DFT results

MnGa2In6 [P-62m] was studied in MACE-MPA-0 (machine-learned potential) (remark: doubtful: it relaxed to a cell whose proportions differ from the given one's by over 8%; without LO-TO splitting), where its highest-frequency Γ mode without LO–TO splitting equals 137 cm⁻¹.

Within MACE-MPA-0 (machine-learned potential), Al₅AsSb₄ [R3m] ([0001]–[112̄0] shear strain: +0.75%) (remark: without LO-TO splitting) is found to have a highest-frequency Γ mode without LO–TO splitting of 318 cm⁻¹.

Cs₃Ag₃P₂ [R3̄m] was studied in PET-OMAD-S (machine-learned potential) (remark: without LO-TO splitting), where its highest-frequency Γ mode without LO–TO splitting equals 307 cm⁻¹.

Within MACE-MPA-0 (machine-learned potential), LaBiCu₂O₂Te₂ [P4mm] (in the unit cell of LaYCu₂O₂Te₂) (remark: without LO-TO splitting) is found to have a highest-frequency Γ mode without LO–TO splitting of 361 cm⁻¹.